DFT results

Q: What does B2GP-PLYP-D3(BJ)//ωB97X-D3(BJ) give for the gas-phase dissociative electron attachment e⁻ + AlMe2(OiPr) → AlMe2 + OiPr⁻ (remark: not checked against measurements)?
A: The 0 K thermochemical threshold energy is 3.33 eV.

Q: What does PBE0-D3(BJ)//ωB97X-D3(BJ) give for the gas-phase dissociative electron attachment e⁻ + SiEtF → SiF⁻ + C2H5 (remark: not checked against measurements)?
A: The 0 K thermochemical threshold energy is 1.96 eV.

Task: estimate the ωB97M-V//ωB97X-D3(BJ) result for the gas-phase dissociative electron attachment e⁻ + P(NMe2) → P⁻ + NMe2 (remark: not checked against measurements).
Answer: 0 K thermochemical threshold energy 2.22 eV

Task: estimate the CCSD(T)//ωB97X-D3(BJ) result for the GaCl⁺ + O + 2e⁻ channel in electron ionization of gaseous GaOCl (remark: not checked against measurements).
Answer: 0 K thermochemical threshold energy 13.10 eV

Q: What does r2SCAN-D4//ωB97X-D3(BJ) give for the gas-phase dissociative ionization e⁻ + SbS2 → SbS⁺ + S + 2 e⁻ (remark: not checked against measurements)?
A: The 0 K thermochemical threshold energy is 10.53 eV.

Task: estimate the B2GP-PLYP-D3(BJ)//ωB97X-D3(BJ) result for the appearance of F⁺ from gaseous IrOF<sub>4</sub> under electron impact (co-products: IrOF<sub>3</sub> + 2 e⁻) (remark: not checked against measurements).
Answer: 0 K thermochemical threshold energy 19.80 eV

Task: estimate the B2GP-PLYP-D3(BJ)//ωB97X-D3(BJ) result for the electron-attachment-induced cleavage of vapor-phase CuCl(OH<sub>2</sub>) into neutral Cu(OH<sub>2</sub>) and the atomic chlorine anion (remark: not checked against measurements).
Answer: 0 K thermochemical threshold energy 1.20 eV

Q: What does B2GP-PLYP-D3(BJ)//ωB97X-D3(BJ) give for the GaHF⁺ + F + 2e⁻ channel in electron ionization of gaseous GaHF<sub>2</sub> (remark: not checked against measurements)?
A: The 0 K thermochemical threshold energy is 13.37 eV.

Q: What does ωB97M-V//ωB97X-D3(BJ) give for the gas-phase dissociative electron attachment e⁻ + SiMe3Et → SiMe3 + C2H5⁻ (remark: not checked against measurements)?
A: The 0 K thermochemical threshold energy is 4.08 eV.

Task: estimate the PBE0-D3(BJ)//ωB97X-D3(BJ) result for the gas-phase ion-pair formation e⁻ + Nb(NMe2)3 → Nb(NMe2)2⁺ + NMe2⁻ + e⁻ (remark: not checked against measurements).
Answer: 0 K thermochemical threshold energy 8.47 eV

Task: estimate the B2GP-PLYP-D3(BJ)//ωB97X-D3(BJ) result for the gas-phase dissociative ionization e⁻ + RuClBr3 → RuBr3⁺ + Cl + 2 e⁻ (remark: not checked against measurements; a ground state's spin is unsure).
Answer: 0 K thermochemical threshold energy 11.65 eV

Task: estimate the B2GP-PLYP-D3(BJ)//ωB97X-D3(BJ) result for the gas-phase dissociative electron attachment e⁻ + RhCp(C4H6) → RhCp⁻ + 1,3-C4H6 (ligand: butadiene) (remark: not checked against measurements).
Answer: 0 K thermochemical threshold energy 3.14 eV

Task: estimate the r2SCAN-D4//ωB97X-D3(BJ) result for the appearance of F⁺ from gaseous SbOF under electron impact (co-products: SbO + 2 e⁻) (remark: not checked against measurements).
Answer: 0 K thermochemical threshold energy 22.22 eV

Task: estimate the r2SCAN-D4//ωB97X-D3(BJ) result for the gas-phase dissociative ionization e⁻ + Pt(acac) → Pt + acac⁺ (rearranged) + 2 e⁻ (acac: acetylacetonato) (remark: not checked against measurements; a ground state's spin is unsure).
Answer: 0 K thermochemical threshold energy 11.53 eV

Task: estimate the PBE0-D3(BJ)//ωB97X-D3(BJ) result for the gas-phase dissociative ionization e⁻ + AlMe2(OPh) → AlMe(OPh)⁺ (rearranged) + CH3 + 2 e⁻ (remark: not checked against measurements).
Answer: 0 K thermochemical threshold energy 9.74 eV

Task: estimate the B2GP-PLYP-D3(BJ)//ωB97X-D3(BJ) result for the gas-phase dissociative electron attachment e⁻ + V(O)Me2 → VMe2 + O⁻ (remark: not checked against measurements).
Answer: 0 K thermochemical threshold energy 5.46 eV

Task: estimate the ωB97M-V//ωB97X-D3(BJ) result for the gas-phase dissociative electron attachment e⁻ + InMe(nPr) → In(nPr) + CH3⁻ (remark: not checked against measurements).
Answer: 0 K thermochemical threshold energy 1.13 eV

Task: estimate the B2GP-PLYP-D3(BJ)//ωB97X-D3(BJ) result for the appearance of Cl⁺ from gaseous ZrCl(NH<sub>2</sub>) under electron impact (co-products: Zr(NH<sub>2</sub>) + 2 e⁻) (remark: not checked against measurements; a ground state's spin is unsure; spin-contaminated).
Answer: 0 K thermochemical threshold energy 18.12 eV

Task: estimate the r2SCAN-D4//ωB97X-D3(BJ) result for the polar dissociation of an isolated SiF(NCO) molecule to Si(NCO)⁺ and F⁻ by electron impact (remark: not checked against measurements).
Answer: 0 K thermochemical threshold energy 10.03 eV

Task: estimate the r2SCAN-D4//ωB97X-D3(BJ) result for the gas-phase dissociative ionization e⁻ + ZnCl2(py) → ZnCl(py) + Cl⁺ + 2 e⁻ (py: pyridine) (remark: not checked against measurements).
Answer: 0 K thermochemical threshold energy 17.74 eV

Task: estimate the r2SCAN-D4//ωB97X-D3(BJ) result for the gas-phase dissociative electron attachment e⁻ + TiCp(OH) → TiCp⁻ + OH (remark: not checked against measurements; a ground state's spin is unsure; an electronic state is unsure).
Answer: 0 K thermochemical threshold energy 5.08 eV

Task: estimate the PBE0-D3(BJ)//ωB97X-D3(BJ) result for the gas-phase dissociative ionization e⁻ + PtBr(CO)2 → PtBr(CO)⁺ + CO + 2 e⁻ (remark: not checked against measurements).
Answer: 0 K thermochemical threshold energy 10.82 eV

Task: estimate the B2GP-PLYP-D3(BJ)//ωB97X-D3(BJ) result for the gas-phase dissociative ionization e⁻ + GaH(OtBu) → GaH + OtBu⁺ (rearranged) + 2 e⁻ (remark: not checked against measurements).
Answer: 0 K thermochemical threshold energy 8.37 eV

Q: What does ωB97M-V//ωB97X-D3(BJ) give for the electron-induced dipolar dissociation of gaseous ZrF<sub>2</sub>(OH)<sub>2</sub> into ZrF<sub>2</sub>(OH)⁺ and OH⁻ (remark: not checked against measurements)?
A: The 0 K thermochemical threshold energy is 11.09 eV.